crystal, space group, case, functional, result
orthorhombic BaP4Te2, Pnma, -, strained cells' stresses (r2SCAN+rVV10), "longitudinal modulus, as AMSET was given it 64 GPa"
monoclinic Ba2ZnTeO6, C2/m, -, r2SCANh, "electronic permittivity 3.77; lowest optical vibration at Γ 46 cm⁻¹; highest vibration at Γ, with the longitudinal shift 768 cm⁻¹"
monoclinic NbPd7, C2/m, spin-orbit: if heavy, linear response in r2SCAN, electron-phonon coupling λ 0.29
trigonal MoTeSe, P-3m1, temperature: 300, HSE06+D3, lattice thermal conductivity along c at 300 K by the Boltzmann equation in HSE06 3.98 W/(m K)